Computed values

RbAlO2 (rubidium aluminate) (space group I-42d, no. 122) by DFT-PBE -> density 3.75 g/cm³, energy above competing phases -147 meV/atom, cohesive energy 5.12 eV/atom
Ta14Re2PdSe2 (space group I4/mmm) by r2SCAN+rVV10 -> density 15.73 g/cm³, energy above competing phases 33 meV/atom, cohesive energy 7.81 eV/atom, states at Fermi level 0.49 per eV per atom
Ba7CaYFe (space group R-3m) by DFT (r2SCAN) -> density 3.50 g/cm³, cohesive energy 2.49 eV/atom
CePt3Si (space group P4mm) by DFT (r2SCAN) -> density 13.64 g/cm³, cohesive energy 6.29 eV/atom, states at Fermi level 0.851 per eV per atom